Simulation summary

hydroxylated α-cristobalite SiO₂(101) (single silanols, 4.9 OH/nm²), band of the Si-O stretch of OH bonded to Si (mixed with the motion of the slab's own bonds; the lower in wavenumber of 2 such; one mode per cell) at the reacting site after the step O-Hf(C5H5)(NMe2)2* → O-HfH(C5H5)(NMe2)* + MeN=CH2 (earlier: HfCp(NMe2)3 binds at O-H and loses NMe2 as HNMe2), computational cell 1.6 nm² in area by PBEsol (remark: not checked against measurements; the product may have lower forms) => IR intensity per cell with the field normal to the surface 46 km/mol
β-Si₃N₄(0001) with 6.0 NH₂/nm² and 6.0 NH/nm², band of the Ru-C stretch of CH bonded to two C and Ru (mixed with the skeletal bend at CH bonded to two C and Ru; one mode per cell) at the reacting site after the step Ru(chd)(CO)3 → Ru(chd)(CO)2* + CO (chd = 1,3-cyclohexadiene), computational cell 1.5 nm² in area by r2SCAN+rVV10 (remark: not checked against measurements; the product may have lower forms) => IR intensity per cell with the field normal to the surface 0.3 km/mol
a-InGaZnO₄ (6.9 OH/nm²), band of the Zn-O stretch of O bonded to Ga, In and Zn (mixed with the In-O stretch of O bonded to Ga, In and Zn; skeletal bend at Ga bonded to five O; one mode per cell) at the reacting site after the step O-H* + ZnEt2 → O-ZnEt* + C2H6, computational cell 1.2 nm² in area by rev-vdW-DF2 (remark: not checked against measurements; one small patch, and a learned potential made the glass; the product may have lower forms) => IR intensity per cell with the field normal to the surface 75 km/mol
Si(100)-(2×1), with one H on each dimer atom, band of the Mo-Cl stretch of Cl bonded to Mo (mixed with the skeletal bend at Mo bonded to Cl, two O and Si; one mode per cell) at the reacting site after the step Si-H* + MoO2Cl2 → Si-MoO2Cl* + HCl, 1.2 nm² cell by PBEsol (remark: not checked against measurements; another conformer than in r2SCAN+rVV10; the product may have lower forms) => IR intensity per cell with the field normal to the surface 19 km/mol